Calculated properties

Sn2PdTi6 (space group No. 189) by HSE -> energy of formation -0.3 eV/atom